| Crystal | Symmetry | Method | E<sub>f</sub> [eV atom⁻¹] | expt. |
|---|---|---|---|---|
| Ga<sub>4</sub>WO<sub>6</sub>Se<sub>2</sub> | Pm | r2SCAN+rVV10 | -1.7 | - |
| Zr2CoNiGeSb | I212121 | r2SCAN | -0.8 | - |
| CuTcO4 | Cmcm | r2SCAN+U | -1.4 | - |
| GeTe | Cmc2<sub>1</sub> | r2SCAN+D4 | 0.1 | GeTe (R3m): formation enthalpy -7.8 kcal/mol (298 K) |
| ZnNi<sub>2</sub>SeO<sub>6</sub> | Cm | r2SCAN+U | -1.1 | - |
| ScZr<sub>3</sub>Ru<sub>4</sub> | Im-3m | r2SCAN | -0.7 | - |
| Ni<sub>9</sub>In<sub>7</sub>Ga<sub>2</sub> | P6/mmm | r2SCAN | -0.2 | - |
| Hf<sub>2</sub>NbHgB<sub>4</sub> | P3m1 | r2SCAN | -0.8 | - |